DFT results

With r²SCAN, we obtain for a Zn atom (bonded to 4 O at 1.90 to 2.05 Å) in underdense amorphous InGaZnO₄ of density 5.53 g/cm³ (pristine structure from quench run 4) (remark: such values missed their lab check; a learned potential made the glass) a ⁶⁷Zn NMR quadrupolar coupling parameter C_Q of 23.1 MHz and an EFG asymmetry parameter η of 0.58.